DFT results

Task: estimate the PBE result for cubic Nb₃Sn.
Answer: modulus of rigidity (G) 30 GPa and elastic modulus (E) 85 GPa
As measured, it has a Young's modulus of 130 GPa (A15, polycrystal, 300 K, reacted layer, about 1-2 at.% Cu, slightly Sn-poor, vibrating reed).